DFT results

Ta(NH2)(HI)I(ads) on nitrogen-terminated ε-TaN(10-11) by optB88-vdW//rev-vdW-DF2 (remark: the same calculation in rev-vdW-DF2 missed its lab check; some starts fell apart, so it may be short-lived) -> energy of formation from Ta(s), HI(g), NH3(g) and H2(g) -4.13 eV
amorphous Al2O3 on ZnO(11-20), Al atom (bonded to 5 O at 1.80 to 1.86 Å; 4.7 Å into the amorphous Al2O3 from the interface) in a stack by r2SCAN ΔSCF on HSE06 geometries (remark: atoms' shifts narrowly missed their lab check; one small model of the interface; the frozen core made Al's shifts 12% off in test molecules) -> Al 2p core-electron binding energy shift (ΔCEBE), with the a-Al2O3 interior average set to zero -0.36 eV
dangling orbital on arsenic coordinated by two Ga and one Al in the vicinity of the interface that Al2O3 forms with the As-terminated (001) surface of GaAs, 1.0 Å into the GaAs from interface 2, the lower As-terminated (001) face of GaAs against Al2O3, total charge 0, reaction: among the atoms of As• + HF, a step that breaks As-H and Al-F and forms As-H and Al-F by r2SCAN + harmonic transition-state theory (remark: one path at one site in one model; a more direct path may be much lower; an end point may not be fully relaxed; more than one step, with one saddle converged; only H's modes are counted, with one too many at the saddle; no tunnelling; not checked against measurements) -> factor by which the forward reaction is faster with hydrogen than with deuterium at 125 °C 0.9, factor by which the forward reaction is faster with hydrogen than with deuterium at 400 °C 1.0, H/D KIE for the reverse step at 125 °C 1.0, H/D KIE for the reverse step at 400 °C 1.0
HfO2:Lu,Ta (3.12 and 3.12 cat%, respectively) in the monoclinic P21/c phase, no applied stress, one SQS realization with cell contents Hf30LuTaO64 by r2SCAN+rVV10 (remark: not checked against measurements) -> polycrystalline bulk modulus in the Hill approximation 188 GPa, G_H 103 GPa
MoSi2 (moly disilicide) in I4/mmm, Co replacing Mo at a stacking fault with (110) fault plane, R = 1/4[1-11] by DFT-r2SCAN -> local magnetic moment on Co in the site adjacent to the fault plane 0.96 μ_B, local magnetic moment on Co in the bulk-like region away from the fault 1.33 μ_B
loss of one H atom from adsorbed CH3OH to the surface, forming CH2OH* and H*, on Al-terminated CuAl2(001) (θ phase) by rev-vdW-DF2 -> transition-state C–H bond length for the bond being broken 1.48 Å, ν‡ (magnitude of the imaginary frequency, fixed slab) 1189 cm^-1, net Bader charge on the adsorbate in the activated complex -1.01 e, zero-point energy correction to the forward activation energy -0.19 eV
SiHCl3* → SiHCl2* + Cl* on the Si-terminated NiSi2(111) surface by harmonic transition-state theory on RPBE//rev-vdW-DF2 (remark: the reactant is unbound in this method, so this means little) -> 200 °C forward rate constant, log10(k/s⁻¹) 3.1, 300 °C forward rate constant, log10(k/s⁻¹) 4.7, 400 °C forward rate constant, log10(k/s⁻¹) 5.9
a-Al2O3 with 7.2 F/nm², reaction F* + RuO4 → RuO4F* (bound by one of its O in the place of that F), surface cell area 1.11 nm² by r2SCAN+rVV10 (remark: one patch of a glass that a learned potential made; the slab has a lower form) -> Bader atomic charge of the Al atom taking part in the reaction, at the transition state 2.60 e, Bader atomic charge of the F atom taking part in the reaction, at the transition state -0.88 e, Bader atomic charge of the Ru atom taking part in the reaction, at the transition state 2.46 e, Bader atomic charge of the O atom taking part in the reaction, at the transition state -0.93 e
amorphous HfO2 with 6.7 OH per nm², tetrakis(dimethylamido)hafnium adsorbed on a full inhibitor layer of acetylacetone (enol) (bound by Hacac + OH* → C5H7O2* + H2O; 3.3 per nm²), 1.19 nm² cell, gas at 10 Pa by transition-state theory on optB88-vdW//r2SCAN+rVV10 (remark: not checked against measurements; one patch of a glass that a learned potential made; with estimated vibrations) -> log₁₀ of the equilibrium fractional surface coverage of the undissociated molecule at 250 °C, reactions excluded -6.4
indium zinc oxide (amorphous, 1 In per 1 Zn), In atom (bonded to 6 O; 3.75 Å from the defect) at interstitial H (charge -1; as H on metal; nearest metals In at 1.8 Å, In at 2.0 Å, In at 2.9 Å, In at 2.9 Å and In at 3.0 Å) by DFT-r2SCAN (remark: not checked against measurements; a learned potential made the glass; usually not the lowest form at this charge; without the cell's charged background, about 0.2 eV higher per unit of positive charge; with the core hole its sign may differ) -> In 1s BE shift (initial state only) vs. mean In BE of the defect-free film 0.00 eV, initial-state ΔBE(In 1s) vs. the same atom without the defect -0.02 eV
an isolated pair of neutral O and Re atoms, lowest electronic state found, spin-unrestricted by scalar-relativistic r2SCAN -> ⟨S^2⟩ at 1.1 Å separation 0.76, ⟨S^2⟩ at 1.2 Å separation 0.76, ⟨S^2⟩ at 1.3 Å separation 0.76, ⟨S^2⟩ at 1.4 Å separation 0.77, ⟨S^2⟩ at 1.5 Å separation 0.78
Al3Ru2 in I4/mmm, O interstitial (O_i), lowest-energy site, O coordinated by 3 Al and 1 Ru by DFT-r2SCAN -> partial charge on oxygen from Bader analysis -1.69 e, O Bader volume 10.4 Å3